First-principles data

| crystal | space group | theory | formation enthalpy [eV/atom] |
|---|---|---|---|
| ZnAl2SeS3 | Pnma, #62 | r2SCAN+rVV10 | -1.1 |
| barium hafnium nitride BaHfN2 | P63/mmc, #194 | r2SCAN+rVV10 | -1.5 |